Calculated properties

Formula, Symmetry, Theory, Result
Mo2Bi2O9, #60, r²SCANh, magnetic moment per atom 0.00 μ_B/atom
orthorhombic AlPdY, -, r2SCAN meta-GGA, ρ 6.21 g cm⁻³; E_hull (compound itself excluded from the hull) -48 meV/atom; cohesive energy E_c 4.85 eV atom⁻¹; DOS at the Fermi level 0.44 per eV per atom